{"formula": "YMgPd6", "sg": "P4/mmm", "xc": "DFT-PBEsol", "room-temperature resistivity [μΩ cm]": 16.8}